Q: What does WC give for SrMg₅Te₅Se (space group No. 8) (remark: doubtful: it includes the strain energy of another functional's geometry)?
A: The energy of mixing from SrMg5Te6 and SrMg5Se6 in the C2/m structure is 11.31 meV/atom.